## zircon-type HfSiO4, Si vacancy paired with a F atom occupying an O lattice site, charge state -3, Cs symmetry
r²SCAN results
d_min(F–Hf) at the defect: 2.028 Å
net μ_spin: 0 μ_B